Computed values

Formula & Space group & Method & Remark & Result \\
\hline
thallium terbium holmium selenide (Tl2TbHoSe4) & P2/m, no. 10 & r²SCAN+rVV10 & 4f levels left out & computed band-gap energy 1.41 eV \\
cesium barium lead fluoride (Cs2BaPbF6) & Fm-3m, no. 225 & HSE06 & - & computed smallest direct band-gap energy Eg,dir 6.09 eV; computed energy gap including spin-orbit interaction 5.48 eV; computed min. direct gap (incl. SOC) 5.54 eV \\
C4H14CuK2N6O8 & P2_1/c, no. 14 & r²SCAN+rVV10 shifted to the HSE06 gap & - & long-wavelength limit of the optical refractive index n∞ 1.59; high-frequency dielectric constant 2.53; refractive index n (λ = 589 nm) 1.60; Δn (long-wavelength limit) 0.200; 589 nm birefringence 0.212; Abbe no. 55 \\
lanthanum indium germanide (La12InGe5) & Immm, no. 71 & r2SCAN & - & partial DOS of La 5d states at EF per eV and La atom 0.98; partial DOS of La 4f states at EF per eV and La atom 0.082; partial DOS of In 5s states at EF per eV and In atom 0.007; partial DOS of In 5p states at EF per eV and In atom 0.33; partial DOS of Ge 4s states at EF per eV and Ge atom 0.013; partial DOS of Ge 4p states at EF per eV and Ge atom 0.15 \\
Y6InAs2Te3 & C2/m & r²SCAN+rVV10 & - & spectral position of the reflectivity minimum 580 nm; reflectivity at the dip wavelength 28 % \\
potassium copper osmium oxide (K2Cu2OsO6) & R-3m, no. 166 & r²SCAN+U & - & per-atom electron population of the occupied O(2p) states 4.9; O 2p-band center vs. VBM (occupied states) -3.43 eV \\
BaGa2Se4 & I422 & r²SCAN+rVV10 & - & electron density-of-states effective mass 0.36 m₀; effective density of states for electrons at T = 300 K 5.4e+18 cm^-3; E_CB2 − E_CB1 1.76 eV; effective hole mass 0.99 m₀; DOS effective mass m*_DOS (holes) 3.4 m₀; effective density of states at the valence band edge at 300 K 1.6e+20 cm^-3 \\
barium lanthanum palladium antimonide (BaLaPd2Sb2) & P-3m1, no. 164 & r²SCAN+rVV10 & - & D(EF) with spin-orbit interaction 0.28 per eV per atom \\
lithium niobium oxide (Li8Nb2O9) & P-1, no. 2 & r2SCAN & - & per-atom electron population of the occupied Nb(4d) states 2.6; Nb 4d-band center vs. VBM (occupied states) -3.38 eV; per-atom electron population of the occupied O(2p) states 5.1; O 2p-band center vs. VBM (occupied states) -1.79 eV \\
Mg2ZnIn intermetallic & P4/mmm, no. 123 & r2SCAN & - & lightness in the CIE L*a*b* color space 91; CIE 1976 a* coordinate -3; color parameter b* -3; CIE 1976 a,b chroma 4 \\
lanthanum manganese rhodium oxide (LaMn3Rh4O12) & Im-3, no. 204 & r²SCAN+U & - & electron density-of-states effective mass 3.7 m₀; effective density of states for electrons at T = 300 K 1.8e+20 cm^-3; splitting between the lowest CB and the next like-spin CB 0.02 eV; effective hole mass 3.0 m₀; DOS effective mass m*_DOS (holes) 14 m₀; effective density of states at the valence band edge at 300 K 1.3e+21 cm^-3 \\
Ti6Rh5Ga intermetallic & Immm, no. 71 & r2SCAN & - & enthalpy of formation -0.72 eV per atom \\